First-principles data

At the transition-state theory on r2SCAN+rVV10 level, the reaction CH3* + H* → CH4(g) (recombinative desorption) at the two atoms of the upper terrace's last dimer (Si-CH3 and Si-H) on stepped Si(001)-(2×1) (rebonded SB steps, otherwise clean) (cell cross-section 4.73 nm² parallel to the surface) (remark: this method missed its lab check on barriers; the steps were kept buckled, though a level form with spins is lower in some methods) shows a lg(k/s⁻¹) at 400 °C of -7.2, a lg(k/s⁻¹) at 600 °C of -2.5, a lg(k/s⁻¹) at 800 °C of 0.5 and a lg(k/s⁻¹) at 1000 °C of 2.6.